Simulation summary

## Ba₂HfVO₆ in #139
r2SCAN+U results
Vzz at the Ba nucleus: -2.84 ×10²¹ V/m²
barium electric field gradient (EFG) asymmetry parameter: 0.00
unsigned quadrupole coupling constant (QCC) of Ba: 16.2 MHz
highest Ba NQR frequency: 8.09 MHz
Vzz at the Hf nucleus: 12.7 ×10²¹ V/m²
hafnium electric field gradient (EFG) asymmetry parameter: 0.00